orthorhombic Nb5Ge (space group Cmmm) by LDA -> shear modulus G 39 GPa, E-modulus 109 GPa
hexagonal Ta2MnFe3 (space group P63/mmc) by r²SCAN -> shear modulus G 103 GPa, E-modulus 260 GPa
rhombohedral CaGeSe2 (space group R-3m) by r2SCAN+rVV10 -> shear modulus G 38 GPa, E-modulus 94 GPa
cubic ThPb3 (space group Pm-3m) by r²SCAN -> shear modulus G 16 GPa, E-modulus 46 GPa
monoclinic Ti5TaC3 (space group C2/m) by r²SCAN -> shear modulus G 55 GPa, E-modulus 149 GPa
monoclinic Pt3Bi4Te2 (space group P21) by GGA-PBEsol -> shear modulus G 36 GPa, E-modulus 96 GPa
rhombohedral Li3BaMnN3 (space group R-3) by r²SCAN -> shear modulus G 50 GPa, E-modulus 124 GPa
rhombohedral Cu3TaTe3S (space group R3m) by r2SCAN+rVV10 -> shear modulus G 26 GPa, E-modulus 65 GPa
NbMo5 (space group Cmmm) by r²SCAN -> shear modulus G 114 GPa, E-modulus 298 GPa
rhombohedral CaNi (space group R-3m) by r2SCAN+rVV10 -> shear modulus G 17 GPa, E-modulus 43 GPa
orthorhombic MgCd2Se3 (space group Imm2) by r²SCAN -> shear modulus G 16 GPa, E-modulus 43 GPa
tetragonal TbMn4Al8 (space group I4/mmm) by r²SCAN -> shear modulus G 83 GPa, E-modulus 193 GPa
orthorhombic Sr2PdGe (space group Amm2) by r2SCAN+rVV10 -> shear modulus G 16 GPa, E-modulus 42 GPa
tetragonal DyCuOSe (space group P4/nmm) by r²SCAN -> shear modulus G 41 GPa, E-modulus 108 GPa
orthorhombic Lu3HfN4 (space group Cmmm) by r²SCAN -> shear modulus G 169 GPa, E-modulus 401 GPa
Sc3Cu4Si4 (space group Immm) by r2SCAN+rVV10 -> shear modulus G 92 GPa, E-modulus 223 GPa